Calculated properties

Compound & System & Functional & Remark & Result \\
\hline
thermal ALD of MoSi$_{2}$ with Mo(C$_{6}$H$_{6}$)$_{2}$ precursor followed by SiH$_{4}$ co-reactant on MoSi$_{2}$(10$\bar{1}$1) (hexagonal phase, Si termination) & doses: 10 Pa for 2 s then 100 Pa for 10 s, with 5 s purges & a mean-field microkinetic model on r²SCAN+rVV10//rev-vdW-DF2 (worse than guessing on published processes) & this model missed its lab check; the model has no sink for the precursor's carbon, so any that stays limits growth; no growth of MoSi2, with solid SiC favoured; that may be false, as this functional puts deposition too far uphill & net Mo atom uptake per ALD cycle at 400 °C 0.00 atoms/nm²; net Si atom uptake per ALD cycle at 400 °C 0.00 atoms/nm² \\
amorphous Ga-Zn-O with Ga:Zn = 1:5 & Zn atom (bonded to 4 O; 3.99 Å from the defect) at an O vacancy (charge +2; the missing O was bonded to 1 Ga and 3 Zn; nearest metals Zn at 2.3 Å, Zn at 2.4 Å, Zn at 2.5 Å, Ga at 3.1 Å and Zn at 3.4 Å) & LAK on r²SCAN geometries & such values missed their lab check; a learned potential made the glass; includes a lasting rearrangement of the glass & ⁶⁷Zn quadrupolar coupling constant C_Q -15.5 MHz \\
amorphous mixed oxide of indium, gallium and zinc in the atomic proportions 1:4:1 & O atom (bonded to 3 Ga; 2.81 Å from the defect) at an O vacancy (charge +2; the missing O was bonded to 1 In and 2 Ga; nearest metals Ga at 2.1 Å, In at 2.1 Å, Ga at 2.6 Å, Ga at 3.0 Å and In at 3.5 Å) & LAK on r²SCAN geometries & such values missed their lab check; a learned potential made the glass & ¹⁷O quadrupole coupling constant (C_Q) 4.63 MHz \\
germanium (Ge) & F$_\text{i}$-Al$_\text{Ge}$, at the measured lattice, charge -2, C3v symmetry, local vibrational mode: the highest of 2, mainly a stretch of Al-F & PBEsol & - & vibrational wavenumber in the harmonic approximation using a cell with 64 sites and a single k point 511 1/cm \\
HCl-covered hexagonal La$_{2}$O$_{3}$(0001) (5.8 HCl per nm², starting from the bare surface) & 1.20 nm² supercell & r²SCAN+rVV10 & a rebuilt layer, which a real surface needn't reach & mean QTAIM (Bader) atomic charge in the starting surface, surface O subsequently bonded to 1 added H -1.41 e; mean net atomic charge (Bader) after modification, surface O with 1 added H neighbors -1.35 e; average initial length of the O–La back bonds left unbroken by the modification, for surface O atoms that bond to 1 added H 2.618 Å; mean O–La back-bond length after modification, intact back bonds of surface O bonded to 1 added H 2.712 Å \\
reaction Hf(CH3)(Cp)* → Hf(Cp)* + CH3* on Hf/N-terminated HfN(100) & - & harmonic transition-state theory on rev-vdW-DF2 & this method missed its lab check on barriers & log₁₀ of the forward rate constant k$_{f}$ (s⁻¹) at 200 °C -1.1; log₁₀ of the forward rate constant k$_{f}$ (s⁻¹) at 300 °C 1.3; log₁₀ of the forward rate constant k$_{f}$ (s⁻¹) at 400 °C 3.0; log₁₀(k_−1/s⁻¹), reverse step, per site with θ = 1 for each reacting adsorbate, T = 300 °C 7.7 \\
(Sr, Zr) co-doped layered hexagonal GaN with 12.5% Sr and 12.5% Zr on the cation sites, layers held flat & zero stress, one Ga$_{36}$Sr$_{6}$Zr$_{6}$N$_{48}$ special quasirandom structure (SQS) & HSE06 on r²SCAN+rVV10 geometries & this method missed its lab check & computed electronic band gap (counting any defect levels) 2.10 eV \\
HfAl$_{2}$O$_{5}$ (amorphous) & one H2 molecule, at one cell's bottleneck, in a ring of 3 Al, 2 Hf and 5 O atoms, centred 1.85 Å from the nearest atom of the undisturbed glass, closest contact H to O 1.79 Å & r²SCAN+rVV10 & not checked against measurements; a learned potential made the glass; for the intact gas, which may also react with the glass & overall permeation barrier along the optimal minimum-energy path (MEP) through the glass, referenced to the isolated gas species 1.39 eV; E$_{TS}$ − E$_{min}$ for diffusion (TS: highest point of the easiest path through the glass, min: lowest-energy site) 1.26 eV; zero-point energy (ZPE) correction to the energy barrier for permeation 0.18 eV \\
reaction IrCp(CO)2* → Ir(cyclo[CCHCHCHCH])(CO)2* + H* on Ir(111) precovered with 3.7 NH per nm² & supercell area of 1.61 nm² & harmonic transition-state theory on RPBE//rev-vdW-DF2 & the layer has a lower arrangement that the search missed; the layer rearranges into a higher form than its reference, and a lower one may exist; the search may have missed a lower arrangement of the layer; may be too fast, as any rise to the separated fragments isn't counted & log10 of the probability of reaction per impinging gas molecule at 300 °C, provided the layer does not block it -7.4 \\
amorphous In-Zn-O with In:Zn = 2:1 & In atom (bonded to 5 O; 3.12 Å from the defect) at interstitial H (charge +1; as a hydroxyl; nearest metals Zn at 2.4 Å, Zn at 2.5 Å, Zn at 2.5 Å, In at 2.8 Å and Zn at 2.9 Å) & r2SCAN & not checked against measurements; a learned potential made the glass; without the cell's charged background, about 0.2 eV higher per unit of positive charge; with the core hole its sign may differ & initial-state In 1s core-level binding energy shift relative to the In average in the defect-free film 0.24 eV; defect-induced initial-state shift in the In 1s binding energy of the same atom 0.09 eV \\
the reaction CHCHCCHCH* + O* → CHCHCCHC* + OH* on Rh(100) & - & rev-vdW-DF2 & - & carbon-hydrogen distance in the activated complex (bond being broken) 1.38 Å; length of the forming H-O bond in the transition state 1.25 Å; abs(ν$_{imag}$) at the TS, rigid slab 1474 1/cm; Q$_{ads}$^TS (Bader, net) -1.15 e; ZPVE correction to the forward barrier height -0.12 eV \\
reaction SiH$_{3}$Cl* → SiH$_{2}$Cl* + H* on Si-terminated Mo$_{3}$Si(110) precovered with 3.7 N(CH$_{3}$)$_{2}$ per nm² & supercell area of 1.35 nm² & rev-vdW-DF2 & not checked against measurements; an adsorbed state may be short-lived; the layer rearranges into a higher form than its reference, and a lower one may exist; the search may have missed a lower arrangement of the layer & ΔE of reaction with adsorbates at infinite separation 0.22 eV \\